DFT results

formula & case & method & theoretical smallest direct gap [eV] & energy relative to the unstrained cell [meV/atom] & uniaxial stress, positive in tension [GPa] & experiment \\
\hline
wurtzite cadmium sulfide & -1.5% uniaxial strain along [1-100] & HISS+SOC & 2.649 & 0.994 & -0.819 & unstrained CdS (wurtzite, P63mc): band gap 2.42 eV (at Γ) \\